Al-La compound Al₂La (space group Fd3̄m), 0.2 at.% Al-rich by RPBE + transition-state theory with r2SCAN vibrations (remark: the same calculation in r2SCAN missed its lab check on diffusion in compounds; a lower path may exist) -> Arrhenius activation energy of the La net-transport diffusion coefficient (not the tracer one) at 300 °C 0.77 eV, log₁₀(D / cm² s⁻¹) for net La transport at 100 °C (non-tracer) -15.7, log₁₀(D / cm² s⁻¹) for net La transport at 300 °C (non-tracer) -12.1, log₁₀(D / cm² s⁻¹) for net La transport at 400 °C (non-tracer) -11.1
LaSi₂ (lanthanum disilicide) (space group I4₁/amd), 0.2 at.% Si-rich by r2SCAN + transition-state theory with r2SCAN vibrations (remark: this method missed its lab check on diffusion in compounds; leaves out a mechanism that could be faster; a lower path may exist) -> local Arrhenius slope −kB ∂ln D/∂(1/T) at 300 °C for net-transport, non-tracer D of La within the basal plane 2.97 eV, log10 of the mass-transport (not tracer) diffusion coefficient of La in cm²/s at 100 °C in the basal plane -42.4, log10 of the mass-transport (not tracer) diffusion coefficient of La in cm²/s at 300 °C in the basal plane -28.3, log10 of the mass-transport (not tracer) diffusion coefficient of La in cm²/s at 400 °C in the basal plane -24.5, D0 of La for net transport (not tracer), ⟂ c 0.006 cm²/s, activation volume for La diffusion perpendicular to the c axis, net transport rather than tracer 1.51 atomic volumes